Relaxed structures from a DFT study of Si on P's site at the P core of the 30° Shockley partial in GaP (F-43m)

They can include metastable forms and reference structures, such as a clean host or a free molecule. Learned potentials proposed many of the starting structures, and made any amorphous part.

The defect in the dipole's cell (Ga288P287Si, net moment 1 μB), relaxed in r2SCAN:
576
Lattice="20.6184 -18.908 0.9328 19.5518 18.908 -0.8187 0 0 15.4207" pbc="T T T"
P 12.015 9.043 -0.344
Ga 27.62 9.836 -0.274
P 16.533 5.896 -0.174
Ga 25.436 6.678 -0.194
P 18.739 9.034 -0.157
P 25.41 9.031 -0.199
Ga 14.259 9.819 -0.226
Ga 20.966 9.818 -0.15
P 14.286 12.188 -0.203
P 21.069 2.743 -0.062
Ga 16.59 3.537 -0.109
Ga 23.281 3.533 -0.087
P 23.221 5.889 -0.141
Ga 18.762 6.675 -0.142
P 20.97 12.177 -0.119
Ga 16.529 12.968 -0.129
Ga 23.192 12.965 -0.146
P 23.221 15.323 -0.075
P 16.592 15.331 -0.049
Ga 18.837 16.132 -0.022
P 12.469 -0.432 0.13
Ga 14.617 0.387 0.064
Ga 21.18 0.385 0.052
Ga 25.831 -2.751 0.237
Ga 12.474 -2.794 0.278
P 28.168 -6.673 0.391
P 30.423 -3.454 0.393
Ga 10.321 -6.051 0.458
Ga 30.407 -5.848 0.483
P 10.338 -3.752 0.45
P 8.072 -6.737 0.57
Ga 5.88 -2.776 0.674
Ga 32.694 -2.736 0.81
P 5.902 -0.4 0.823
Ga 3.761 0.417 0.935
P 39.638 -0.407 1.057
Ga 37.441 0.399 1.11
P 32.908 -0.376 1.192
P 4.057 2.771 1.155
Ga 6.328 3.548 1.22
P 6.382 5.911 1.324
Ga 33.195 3.624 1.428
P 33.208 5.964 1.471
Ga 8.64 6.656 1.497
P 10.98 2.687 1.616
P 30.973 2.914 1.622
Ga 28.756 6.735 1.612
P 28.745 9.076 1.632
Ga 10.893 9.851 1.559
P 9.204 -0.6 1.654
Ga 13.203 3.52 1.727
P 13.159 5.887 1.657
P 26.558 5.907 1.727
Ga 15.396 6.673 1.737
P 15.384 9.038 1.716
Ga 24.3 9.817 1.736
P 17.724 2.747 1.842
P 24.402 2.748 1.845
Ga 26.602 3.551 1.778
P 19.884 5.89 1.794
Ga 22.105 6.674 1.785
P 22.079 9.032 1.774
Ga 17.62 9.818 1.768
P 17.636 12.181 1.8
P 24.297 12.172 1.764
Ga 19.869 12.969 1.819
P 28.92 -0.394 1.947
Ga 24.535 0.391 1.948
Ga 19.944 3.531 1.853
P 19.92 15.33 1.898
Ga 22.15 16.13 1.878
P 15.66 -0.4 2.04
P 22.328 -0.403 1.981
Ga 11.291 0.355 1.998
Ga 17.864 0.391 1.998
Ga 30.977 0.639 2.032
P 18.014 -16.141 2.113
Ga 20.241 -15.343 2.085
P 20.236 -3.543 2.11
Ga 15.772 -2.758 2.136
Ga 22.457 -2.76 2.115
P 20.299 -12.982 2.162
Ga 15.874 -12.173 2.216
Ga 22.533 -12.197 2.174
P 15.871 -9.821 2.242
P 22.552 -9.833 2.203
Ga 24.788 -9.053 2.248
Ga 18.093 -9.039 2.202
P 18.069 -6.683 2.187
P 24.781 -6.688 2.223
Ga 20.292 -5.901 2.174
P 13.569 -3.559 2.219
P 26.98 -3.535 2.207
Ga 13.611 -5.915 2.263
Ga 27.017 -5.903 2.293
Ga 9.199 -2.871 2.308
Ga 29.218 -2.737 2.26
P 29.279 -9.868 2.393
Ga 11.422 -9.074 2.372
P 11.408 -6.732 2.402
P 31.532 -6.673 2.445
Ga 6.96 -5.95 2.508
Ga 33.785 -5.924 2.647
P 6.979 -3.604 2.558
Ga 7.234 0.375 2.636
P 33.838 -3.556 2.725
Ga 36.105 -2.783 2.819
P 2.721 -0.409 2.865
Ga 0.531 0.403 2.917
P 36.328 -0.419 3.019
Ga 34.153 0.394 3.094
P 7.493 2.707 3.135
P 34.26 2.768 3.316
Ga 32.102 6.726 3.421
Ga 9.774 3.435 3.466
Ga 29.859 3.703 3.549
P 9.773 5.831 3.457
P 29.861 6.02 3.54
P 12.014 9.038 3.513
Ga 12.01 6.655 3.559
Ga 14.256 9.821 3.631
Ga 27.632 9.841 3.577
P 14.349 2.738 3.7
P 27.712 2.771 3.707
Ga 16.583 3.526 3.749
P 16.526 5.888 3.681
P 23.228 5.893 3.712
Ga 18.758 6.671 3.714
Ga 25.442 6.689 3.66
P 18.74 9.033 3.698
P 25.417 9.043 3.654
Ga 20.968 9.82 3.705
P 14.277 12.192 3.656
P 20.981 12.181 3.735
Ga 16.521 12.967 3.729
Ga 23.207 12.972 3.708
P 21.074 2.745 3.79
Ga 23.283 3.536 3.767
P 16.574 15.33 3.815
P 23.259 15.335 3.778
Ga 18.817 16.128 3.837
P 19.01 -0.402 3.917
P 25.61 -0.407 3.915
Ga 14.479 0.386 3.937
Ga 21.211 0.389 3.898
Ga 27.788 0.403 3.856
P 21.332 -16.138 4.009
Ga 23.575 -15.343 4.02
Ga 19.114 -2.759 4.029
P 12.245 -0.419 4.043
Ga 16.923 -15.339 4.059
P 16.967 -12.978 4.129
P 23.641 -12.98 4.106
Ga 19.192 -12.191 4.097
P 19.202 -9.83 4.127
Ga 21.431 -9.048 4.127
P 21.413 -6.687 4.11
Ga 16.954 -5.904 4.117
Ga 23.644 -5.909 4.136
P 16.903 -3.548 4.058
P 23.59 -3.549 4.065
Ga 12.44 -2.772 4.138
Ga 25.818 -2.761 4.101
Ga 25.885 -12.2 4.172
P 25.914 -9.832 4.191
Ga 14.762 -9.047 4.182
P 14.74 -6.695 4.174
P 28.168 -6.674 4.247
P 12.549 -9.846 4.267
Ga 28.159 -9.055 4.295
Ga 10.266 -5.901 4.316
Ga 30.41 -5.859 4.34
P 10.225 -3.519 4.327
P 30.434 -3.466 4.253
P 8.063 -6.717 4.424
Ga 5.941 -2.787 4.53
P 6.178 -0.419 4.635
Ga 32.716 -2.761 4.651
Ga 3.939 0.394 4.751
P 39.568 -0.409 4.928
Ga 30.965 0.636 4.929
P 33.017 -0.412 5.008
Ga 37.375 0.403 4.992
P 4.089 2.759 5
Ga 6.351 3.527 5.057
P 6.393 5.896 5.165
Ga 33.201 3.619 5.267
P 33.21 5.959 5.329
Ga 8.644 6.654 5.347
P 30.984 2.898 5.427
Ga 10.893 9.85 5.415
P 10.94 2.668 5.5
P 13.148 5.871 5.517
Ga 28.751 6.743 5.492
P 28.743 9.082 5.494
Ga 13.19 3.498 5.595
Ga 26.591 3.557 5.628
P 19.885 5.889 5.647
P 26.553 5.913 5.583
Ga 15.39 6.663 5.593
Ga 22.106 6.672 5.639
P 15.381 9.03 5.569
P 22.078 9.029 5.628
Ga 17.619 9.814 5.622
Ga 24.298 9.812 5.593
P 24.291 12.165 5.626
P 17.729 2.746 5.693
P 24.394 2.748 5.702
Ga 19.948 3.531 5.706
P 17.638 12.177 5.651
Ga 19.871 12.968 5.669
P 19.924 15.33 5.742
Ga 22.154 16.135 5.72
P 15.679 -0.406 5.836
P 29.021 -0.364 5.762
Ga 17.879 0.39 5.818
Ga 24.501 0.391 5.828
Ga 20.23 -15.341 5.945
P 22.305 -0.406 5.85
P 17.999 -16.139 5.976
P 20.293 -12.98 6.019
Ga 22.526 -12.191 6.032
P 18.068 -6.685 6.048
Ga 20.29 -5.903 6.032
P 13.579 -3.568 6.045
P 20.232 -3.545 5.972
Ga 15.781 -2.764 5.975
Ga 22.452 -2.763 5.974
Ga 11.18 0.357 6.042
Ga 15.875 -12.174 6.072
P 15.871 -9.822 6.102
P 22.55 -9.829 6.059
Ga 18.092 -9.041 6.06
Ga 24.788 -9.048 6.107
P 24.783 -6.683 6.08
Ga 13.619 -5.924 6.103
Ga 27.022 -5.895 6.149
P 26.99 -3.525 6.061
Ga 29.231 -2.714 6.108
P 29.28 -9.87 6.246
Ga 11.422 -9.077 6.193
P 11.411 -6.734 6.19
P 31.529 -6.674 6.305
Ga 6.954 -5.968 6.377
Ga 9.164 -2.891 6.373
Ga 33.778 -5.913 6.51
P 6.951 -3.623 6.454
P 33.82 -3.542 6.602
P 2.757 -0.401 6.649
Ga 36.084 -2.77 6.682
Ga 0.556 0.403 6.72
Ga 7.082 0.402 6.684
P 36.236 -0.401 6.9
Ga 34.031 0.435 7.026
P 7.461 2.734 7.013
P 9.158 -0.6 7.067
P 34.231 2.791 7.186
Ga 9.759 3.456 7.347
P 9.765 5.843 7.316
Ga 32.092 6.73 7.277
Ga 29.874 3.605 7.405
P 29.873 5.956 7.386
Ga 12.008 6.659 7.417
P 12.014 9.04 7.368
Ga 27.622 9.834 7.436
P 16.533 5.895 7.536
Ga 25.436 6.68 7.52
P 25.411 9.033 7.512
Ga 14.258 9.82 7.484
P 14.283 12.19 7.506
P 14.373 2.739 7.555
P 21.07 2.742 7.648
P 27.7 2.777 7.552
Ga 16.596 3.537 7.601
Ga 23.281 3.533 7.627
P 23.222 5.89 7.569
Ga 18.763 6.674 7.568
P 18.739 9.033 7.553
Ga 20.966 9.816 7.56
P 20.969 12.176 7.592
Ga 16.527 12.969 7.579
Ga 23.192 12.961 7.566
P 23.212 15.32 7.636
P 25.655 -0.397 7.745
Ga 27.853 0.429 7.665
P 16.587 15.332 7.658
Ga 18.831 16.132 7.685
P 18.972 -0.4 7.778
Ga 14.628 0.392 7.768
Ga 21.182 0.385 7.762
P 21.341 -16.139 7.854
Ga 16.906 -15.339 7.921
Ga 23.584 -15.346 7.865
P 16.888 -3.544 7.916
P 23.595 -3.544 7.919
Ga 19.102 -2.757 7.886
P 12.472 -0.444 7.853
P 16.961 -12.979 7.988
P 23.644 -12.984 7.953
Ga 19.187 -12.192 7.956
Ga 25.891 -12.214 8.02
P 19.203 -9.831 7.983
P 25.916 -9.842 8.043
Ga 14.751 -9.046 8.039
Ga 21.431 -9.047 7.984
P 14.727 -6.691 8.033
P 21.416 -6.687 7.966
Ga 16.945 -5.902 7.974
Ga 23.646 -5.905 7.991
Ga 12.496 -2.81 7.99
Ga 25.822 -2.752 7.952
P 12.531 -9.829 8.119
Ga 28.158 -9.057 8.148
P 28.166 -6.675 8.103
P 30.424 -3.458 8.111
Ga 10.32 -6.059 8.161
Ga 30.405 -5.849 8.196
P 10.348 -3.746 8.166
P 8.071 -6.736 8.281
Ga 5.869 -2.79 8.4
Ga 32.693 -2.706 8.53
P 5.906 -0.413 8.534
Ga 3.757 0.42 8.637
P 39.619 -0.405 8.756
Ga 37.418 0.4 8.811
P 32.856 -0.356 8.92
P 4.061 2.771 8.866
Ga 6.337 3.535 8.936
P 6.385 5.902 9.031
Ga 33.163 3.612 9.149
P 33.202 5.956 9.185
Ga 8.64 6.658 9.21
P 9.214 -0.608 9.335
P 10.985 2.692 9.335
P 30.953 2.887 9.324
Ga 28.756 6.734 9.325
P 28.745 9.075 9.342
Ga 10.893 9.853 9.27
Ga 13.212 3.524 9.445
P 13.161 5.889 9.369
P 26.558 5.904 9.438
Ga 15.398 6.675 9.449
P 15.384 9.039 9.424
Ga 24.3 9.816 9.449
Ga 26.606 3.546 9.501
P 19.885 5.889 9.505
Ga 22.107 6.673 9.497
P 22.08 9.031 9.484
Ga 17.62 9.82 9.478
P 17.635 12.182 9.509
P 24.296 12.171 9.477
Ga 19.867 12.969 9.529
P 28.887 -0.394 9.615
P 17.727 2.747 9.553
P 24.403 2.747 9.558
Ga 19.947 3.531 9.564
P 19.914 15.331 9.605
Ga 22.144 16.13 9.592
P 15.66 -0.399 9.746
P 22.323 -0.405 9.693
Ga 11.31 0.366 9.714
Ga 17.866 0.391 9.706
Ga 24.528 0.39 9.664
P 18.006 -16.141 9.823
Ga 20.234 -15.343 9.794
P 20.234 -3.544 9.822
Ga 15.778 -2.758 9.845
Ga 22.455 -2.761 9.827
P 20.296 -12.983 9.872
Ga 15.867 -12.177 9.93
Ga 22.529 -12.198 9.884
P 22.549 -9.835 9.913
Ga 18.09 -9.042 9.913
P 18.068 -6.685 9.899
P 24.777 -6.69 9.933
Ga 20.29 -5.902 9.885
P 13.575 -3.561 9.935
P 26.971 -3.54 9.917
Ga 30.939 0.629 9.949
P 15.869 -9.824 9.955
Ga 24.785 -9.054 9.957
Ga 13.614 -5.918 9.972
Ga 27.012 -5.903 10.004
Ga 9.199 -2.9 10.026
Ga 29.201 -2.718 9.96
P 29.278 -9.866 10.102
Ga 11.423 -9.078 10.077
P 11.411 -6.736 10.102
P 31.532 -6.671 10.156
Ga 6.96 -5.956 10.226
P 6.975 -3.607 10.276
Ga 33.784 -5.915 10.357
P 33.838 -3.55 10.436
Ga 7.204 0.383 10.354
Ga 36.104 -2.779 10.528
P 2.709 -0.408 10.56
Ga 0.519 0.404 10.613
P 36.332 -0.418 10.727
Ga 34.145 0.368 10.815
P 7.505 2.707 10.851
P 34.249 2.756 11.028
Ga 32.098 6.728 11.133
Ga 9.793 3.446 11.198
P 9.774 5.839 11.166
P 12.015 9.043 11.222
Ga 29.882 3.702 11.263
P 29.86 6.022 11.252
Ga 12.013 6.662 11.272
Ga 14.257 9.825 11.341
Ga 27.632 9.837 11.288
P 14.355 2.743 11.413
P 27.728 2.759 11.416
P 16.529 5.89 11.392
P 23.229 5.891 11.424
Ga 18.759 6.673 11.424
Ga 25.444 6.686 11.372
P 18.74 9.034 11.407
P 25.417 9.039 11.366
Ga 20.968 9.82 11.415
P 14.279 12.194 11.364
P 20.979 12.182 11.445
Ga 16.522 12.969 11.439
Ga 23.205 12.973 11.421
P 21.076 2.744 11.503
Ga 16.586 3.529 11.459
Ga 23.287 3.533 11.48
P 16.575 15.332 11.524
P 23.256 15.335 11.487
Ga 18.816 16.13 11.548
P 19.009 -0.401 11.629
P 25.608 -0.406 11.627
Ga 14.476 0.388 11.641
Ga 21.213 0.388 11.614
Ga 27.799 0.378 11.558
P 21.329 -16.138 11.715
Ga 23.572 -15.342 11.731
Ga 19.113 -2.758 11.741
Ga 16.906 -15.343 11.769
P 16.964 -12.981 11.84
P 23.641 -12.98 11.814
Ga 19.188 -12.193 11.808
P 19.2 -9.831 11.838
Ga 21.429 -9.049 11.838
P 21.411 -6.688 11.821
Ga 16.953 -5.903 11.828
Ga 23.642 -5.91 11.847
P 23.587 -3.55 11.777
P 16.902 -3.546 11.771
Ga 12.432 -2.766 11.848
Ga 25.814 -2.758 11.811
P 12.248 -0.409 11.752
Ga 25.885 -12.2 11.879
P 25.915 -9.831 11.897
Ga 14.76 -9.045 11.894
P 14.739 -6.694 11.887
P 12.549 -9.842 11.976
Ga 28.16 -9.051 12.004
P 28.171 -6.67 11.956
Ga 10.268 -5.909 12.017
Ga 30.411 -5.84 12.046
P 10.229 -3.541 12.031
P 30.44 -3.448 11.955
P 8.064 -6.723 12.138
Ga 5.939 -2.784 12.258
P 6.144 -0.414 12.34
Ga 32.73 -2.739 12.369
Ga 3.92 0.396 12.449
Ga 31.008 0.626 12.439
P 39.577 -0.408 12.635
Ga 37.384 0.401 12.697
P 4.084 2.76 12.708
P 33.058 -0.413 12.761
Ga 6.347 3.532 12.773
P 6.392 5.903 12.869
Ga 33.19 3.618 12.976
P 33.212 5.961 13.039
P 30.994 2.871 13.136
Ga 8.645 6.657 13.059
Ga 10.893 9.856 13.124
P 10.969 2.695 13.2
P 13.159 5.889 13.228
Ga 28.754 6.741 13.202
P 28.744 9.081 13.207
Ga 13.195 3.52 13.304
Ga 26.605 3.549 13.329
P 26.556 5.907 13.295
Ga 15.396 6.674 13.304
Ga 22.105 6.67 13.349
P 15.386 9.039 13.278
P 22.075 9.025 13.339
Ga 17.622 9.819 13.332
Ga 24.294 9.807 13.303
P 24.284 12.156 13.336
P 17.728 2.747 13.405
P 24.402 2.747 13.415
Ga 19.946 3.53 13.417
P 19.884 5.888 13.358
P 17.64 12.181 13.361
Ga 19.872 12.971 13.38
Ga 22.156 16.138 13.433
P 15.672 -0.403 13.547
P 29.073 -0.342 13.458
Ga 17.872 0.39 13.528
Ga 24.516 0.39 13.544
P 19.925 15.332 13.453
P 22.313 -0.404 13.567
P 17.998 -16.139 13.681
Ga 20.228 -15.341 13.653
P 20.294 -12.98 13.728
Ga 22.527 -12.191 13.741
Ga 20.29 -5.902 13.743
P 20.232 -3.543 13.684
Ga 15.772 -2.76 13.685
Ga 22.454 -2.762 13.686
Ga 11.123 0.361 13.725
Ga 15.874 -12.172 13.782
P 15.871 -9.82 13.814
P 22.552 -9.828 13.768
Ga 18.092 -9.039 13.771
Ga 24.789 -9.048 13.815
P 18.067 -6.682 13.759
P 24.786 -6.682 13.788
Ga 13.613 -5.916 13.813
P 13.571 -3.562 13.757
P 26.996 -3.521 13.767
Ga 29.23 -2.683 13.802
Ga 11.421 -9.072 13.903
P 11.408 -6.731 13.902
Ga 27.024 -5.89 13.856
P 29.281 -9.866 13.955
P 31.53 -6.668 14.011
Ga 6.944 -5.971 14.088
Ga 9.166 -2.858 14.065
Ga 33.782 -5.917 14.221
P 6.96 -3.641 14.161
P 33.83 -3.55 14.31
Ga 36.093 -2.77 14.395
P 2.758 -0.399 14.361
Ga 0.56 0.403 14.431
Ga 7.089 0.41 14.383
P 36.277 -0.404 14.623
Si 9.158 -0.583 14.728
Ga 34.083 0.432 14.713
P 7.441 2.753 14.725
P 34.244 2.791 14.889
Ga 9.748 3.449 15.038
P 9.765 5.842 15.025
Ga 32.095 6.736 14.982
Ga 29.891 3.602 15.083
P 29.879 5.954 15.1
Ga 12.006 6.662 15.125
P 14.372 2.739 15.263
P 27.715 2.778 15.266
Ga 27.898 0.432 15.352
P 18.969 -0.399 15.489
P 25.688 -0.394 15.465
P 21.34 -16.139 15.562
Ga 16.914 -15.337 15.629
Ga 23.584 -15.346 15.575
P 16.884 -3.541 15.626
P 23.601 -3.541 15.63
Ga 19.099 -2.756 15.596
P 16.966 -12.977 15.696
P 23.645 -12.983 15.662
Ga 19.191 -12.19 15.665
Ga 25.892 -12.212 15.728
P 19.205 -9.829 15.693
Ga 14.75 -9.041 15.749
Ga 21.433 -9.046 15.694
P 14.723 -6.686 15.743
P 21.419 -6.685 15.676
Ga 16.941 -5.899 15.684
Ga 23.65 -5.903 15.7
P 12.53 -9.822 15.832
P 25.917 -9.839 15.752
Ga 28.16 -9.056 15.858
